Computed values

monoclinic Ba5I3Te3 (C2/m)
functional: r²SCAN, from the Fermi surface
mean plasma frequency: 1.94 eV

orthorhombic SeY2 (Cmcm)
functional: r²SCAN, from the Fermi surface
mean plasma frequency: 2.58 eV

hexagonal Ge2LaNi3 (P63/mmc)
functional: r²SCAN, from the Fermi surface
mean plasma frequency: 4.65 eV

hexagonal As2NiZr2 (P63/mmc)
functional: r²SCAN+rVV10, from the Fermi surface
mean plasma frequency: 2.36 eV

Pd4Ag3 (R-3m)
functional: r²SCAN, from the Fermi surface
mean plasma frequency: 5.93 eV

TlCuSe2 (I-42d)
functional: r²SCAN+rVV10, from the Fermi surface
mean plasma frequency: 0.27 eV

orthorhombic In4LiSr (Immm)
functional: r²SCAN, from the Fermi surface
mean plasma frequency: 4.15 eV

shandite-type Ni3S2Sn2 (R-3m)
functional: r²SCAN, from the Fermi surface
mean plasma frequency: 3.26 eV

orthorhombic B2InIr2 (Cmmm)
functional: r²SCAN, from the Fermi surface
mean plasma frequency: 5.72 eV

monoclinic S3Ta2 (P21/m)
functional: r²SCAN+rVV10, from the Fermi surface
mean plasma frequency: 2.36 eV

hexagonal CaHf3N4 (P63/mmc)
functional: r²SCAN, from the Fermi surface
mean plasma frequency: 4.64 eV

trigonal Ba2Bi3KO9 (P-3m1)
functional: r²SCAN, from the Fermi surface
mean plasma frequency: 3.68 eV

orthorhombic RhW (Pmma)
functional: r²SCAN, from the Fermi surface
mean plasma frequency: 6.73 eV

orthorhombic Hf2ScSn (Cmcm)
functional: r²SCAN, from the Fermi surface
mean plasma frequency: 2.90 eV

hexagonal Hf2Sn (P63/mmc)
functional: r²SCAN, from the Fermi surface
mean plasma frequency: 2.55 eV

hexagonal BaS3Ta (P63/mmc)
functional: r²SCAN, from the Fermi surface
mean plasma frequency: 2.48 eV